According to HSE06 on r²SCAN+rVV10 geometries, Pca2₁ HfO$_2$ with Ba on 6.25% and Nb on 12.5% of the cation sites (zero stress, one Hf$_{26}$Nb$_4$Ba$_2$O$_{64}$ SQS supercell, coherent switching path through the t-phase) (remark: not checked against measurements) has a barrier height for polarization switching of 39.7 meV per formula unit.
At the r²SCAN+rVV10 level, wz-AlN:Li,P with 16.7% Li and 16.7% P as percentages of all cation sites (stress-free, single Al$_{32}$Li$_8$P$_8$N$_{48}$ special quasirandom structure, collective polarization reversal through the hexagonal-BN-like intermediate) (remark: not checked against measurements) shows a barrier height for polarization switching of 213.2 meV per formula unit, an end-point energy difference of the switching path (final minus initial) at fixed dopant arrangement of 4.1 meV per formula unit and a half the switched polarization along c of 137.5 μC/cm².
At the r2SCAN level, wurtzite-type GaN with indium substituted on 8.33% of the cation sites ((0001)-oriented film at -2% epitaxial strain, biaxial, one Ga$_{44}$In$_4$N$_{48}$ special quasirandom structure, uniform switching through the hexagonal layered (h-BN-type) phase) (remark: not checked against measurements) shows a barrier height for polarization switching of 642.6 meV per formula unit, an end-point energy difference of the switching path (final minus initial) at fixed dopant arrangement of 0.0 meV per formula unit and a half the switched polarization along c of 139.0 μC/cm².
At the PBEsol level, polar orthorhombic (Pca21) ZrO2 ((011) film at -3% biaxial strain, uniform polarization reversal with oxygen crossing the cation planes, through Pbcm) (remark: not checked against measurements) shows a barrier height for polarization switching of 121.6 meV per formula unit and a half the switched polarization along c of 64.6 μC/cm².
According to LDA, titanium-doped wurtzite Zn$_{0.67}$Mg$_{0.33}$O (4.17% of the cation sites) with 4.17% compensating cation vacancies (stress-free, single Zn$_{28}$Mg$_{16}$Ti$_2$O$_{48}$ special quasirandom structure, collective polarization reversal through the hexagonal-BN-like intermediate) (remark: not checked against measurements) has a barrier height for polarization switching of 12.7 meV per formula unit, an end-point energy difference of the switching path (final minus initial) at fixed dopant arrangement of -6.6 meV per formula unit and a half the switched polarization along c of 70.9 μC/cm².
According to r2SCAN, polar orthorhombic (Pca21) Hf0.5Zr0.5O2 with Y on 6.25% of the cation sites and H on 3.12% of the anion sites (stress-free, one quasi-random Hf15Zr15Y2O62H2 cell, uniform polarization reversal with the polar and spacer layers swapping roles) (remark: not checked against measurements; another path to the same state is lower) has a barrier height for polarization switching of 77.7 meV per formula unit.
According to HSE06 on r²SCAN+rVV10 geometries, ZrO$_2$ in the polar orthorhombic Pca2_1 structure with La replacing 3.12% and Sc replacing 3.12% of the cations, charge-balanced by vacancies on 1.56% of the O sites (zero external stress, one special quasi-random Zr$_{30}$LaScO$_{63}$ cell, domain-wall-free switching with interchange of the spacer and polar layers) (remark: not checked against measurements) has a barrier height for polarization switching of 36.7 meV per formula unit.
According to LDA, polar orthorhombic (Pca21) Hf0.75Zr0.25O2 with Mg on 3.12% of the cation sites and compensating vacancies on 1.56% of the O sites (stress-free, one quasi-random Hf23Zr8MgO63 cell, lowest unconstrained path found for polarization reversal in 32 formula units) (remark: not checked against measurements) has a barrier height for polarization switching of 51.8 meV per formula unit.